First-principles data

Within DFT-PBE, a neutral missing Ge atom in half-Heusler TiPtGe (space group F-43m) (24-atom supercell, referenced to the pure elements) is found to have a defect formation enthalpy ΔHf of 3.7 eV.
The (111) surface of AuIn2 (space group Fm-3m) (11.3 Å film) was studied in DFT (r2SCAN) (remark: doubtful: it includes the strain energy of another functional's geometry), where its surface energy σ equals 0.6 J m⁻².
Within DFT (LDA), Sn incorporated on the Si sublattice in CaF2-type CoSi2 (substitution level 1/16) is found to have a density of states N(E) averaged over approximately EF ± 0.4 eV of 0.344 states/eV per atom.
Neutral Li in an interstitial position in Al3PAs2 (space group C222) (24-atom supercell, referenced to the pure elements) was studied in MACE-MPA-0 (machine-learned potential), where its defect formation enthalpy ΔHf equals -0.2 eV.
Within DFT (r2SCAN), GaAl2PAs2 (space group Cm) is found to have a V/N of 22 Å3/atom.
A neutral missing In atom in ordered In0.5Ga0.5N (space group R3m) (28-atom simulation cell) was studied in DFT-PBE, where its total spin moment per cell equals 3 Bohr magnetons and its largest on-site spin moment equals 0.550 Bohr magnetons.
Within DFT-PBEsol, ordered Hf0.5Zr0.5N (space group P-3m1) is found to have a density of states N(E) averaged over approximately EF ± 0.4 eV of 0.247 states/eV per atom.
Within DFT-PBE, Zn incorporated on the Al sublattice in YAl2N3 (space group Cmc21) (25% Zn-doped) is found to have a total spin moment per cell of 0.958 Bohr magnetons and a largest on-site spin moment of 0.094 Bohr magnetons.
Within DFT (LDA), Y3Au2 (space group P4/mbm) is found to have a density of states N(E) averaged over approximately EF ± 0.2 eV of 1.212 states/eV per atom.
The (0001) facet of hcp Rh (film 15.2 angstroms in thickness) was studied in DFT (LDA), where its E_vac − EF equals 5.6 eV. Measurements on Rh (Fm-3m) find a work function of 4.98 eV (thermionic).
Within DFT-PBEsol, the (110) facet of HfSiO4 (space group I41/amd) (film 7.0 angstroms in thickness) is found to have a VBM depth below vacuum of 7.9 eV.
The (010) facet of Cu2SnS3 (space group Cc) (film 11.4 angstroms in thickness) was studied in DFT-PBEsol, where its surface energy σ equals 0.5 J m⁻².
The (001) facet of ordered Zr0.5Ti0.5O2 (space group C2/m) (film 13.0 angstroms in thickness) was studied in rigid-ion Morse (force field), where its surface energy σ equals 1.1 J m⁻².
Within DFT-PBE, neutral antisite Al on the As sublattice in zinc-blende AlAs (space group F-43m) (54-atom simulation cell) (remark: doubtful) is found to have a total spin moment per cell of 2 Bohr magnetons.
The (100) facet of VReSi4 (space group C2/m) (film 7.7 angstroms in thickness) was studied in DFT (r2SCAN) (remark: doubtful: it includes the strain energy of another functional's geometry), where its surface energy σ equals 2.5 J m⁻².
Within DFT-PBEsol, V2HfSi (space group Fm-3m) (remark: doubtful) is found to have a ΔEf of -0.2 eV/atom.